DFT results

formula	symmetry	system	method	result
HfTa2C3	I4/mmm	O substituting for C (next to 4 Hf and 2 Ta), 1 in 15	GGA-PBE	DOS near E_F (about ±0.4 eV) 0.276 states/eV per atom
CeNi2Ge2	#139	-	GGA-PBEsol	DOS near E_F (about ±0.4 eV) 1.929 states/eV per atom
Nb2WMoS8	#187	antimony at the sulfur position (site 1 of 4), substitution level 1/24	DFT-LDA	DOS near E_F (about ±0.4 eV) 0.382 states/eV per atom
epsilon-triiron nitride	-	sulfur at the nitrogen position, substitution level 1/6	GGA-PBEsol	DOS near E_F (about ±0.4 eV) 0.960 states/eV per atom; spin polarization around the Fermi energy -41.38 %; total spin magnetic moment of the cell 34.67 μB; largest on-site spin moment 1.993 μB
HfZrN2	#164	bismuth at the hafnium position, substitution level 1/8	r²SCAN	DOS near E_F (about ±0.4 eV) 0.243 states/eV per atom
In6Te7Se	Pm	middle pair	r2SCAN+D3(BJ)	DOS near E_F (about ±0.4 eV) 0.220 states/eV per atom; pair binding energy (negative = bound) 0.024 eV
VRu2IrO8	#6	-	revPBE	DOS near E_F (about ±0.4 eV) 0.587 states/eV per atom; spin polarization around the Fermi energy 22.24 %; largest on-site spin moment 0.473 μB
hcp magnesium	#194	silver at a substitutional site, substitution level 1/36	GGA-PBEsol	DOS near E_F (about ±0.4 eV) 0.388 states/eV per atom
SnSi7	#156	-	GFN1-xTB (tight binding)	DOS near E_F (about ±0.4 eV) 0.140 states/eV per atom
HfZr2AlC4	Pmmm	neutral C vacancy (next to 2 Al, 2 Hf and 2 Zr), 32-atom cell	GGA-PBEsol	DOS near E_F (about ±0.4 eV) 0.239 states/eV per atom
YGa3	P63/mmc	neutral Y vacancy, 24-atom cell	GGA-PBE	DOS near E_F (about ±0.4 eV) 0.395 states/eV per atom
TaSnS4	-	2D sheet	GGA-PBEsol	DOS near E_F (about ±0.4 eV) 0.323 states/eV per atom
Mg2AgCuSb2	#160	manganese at the copper position, substitution level 1/4	GGA-PBE	DOS near E_F (about ±0.4 eV) 0.240 states/eV per atom; spin polarization around the Fermi energy -24.76 %; total spin magnetic moment of the cell 3.29 μB; largest on-site spin moment 3.057 μB
SnSi3CGe3	R3m	neutral Ge vacancy (site 3 of 3), 32-atom cell	GFN1-xTB (tight binding)	DOS near E_F (about ±0.4 eV) 0.158 states/eV per atom
HgIn	R-3m	Zn substituting for In, under +2.4% of biaxial strain in the (0001) plane, 1 in 16	r2SCAN+D3(BJ)	DOS near E_F (about ±0.4 eV) 0.405 states/eV per atom
B2 PdIn	-	-	GGA-PBEsol	DOS near E_F (about ±0.4 eV) 0.343 states/eV per atom